r2SCAN+rVV10 predicts that NbTe2 (niobium(IV) telluride) (space group P63/mmc) has a bulk elastic modulus of 30 GPa.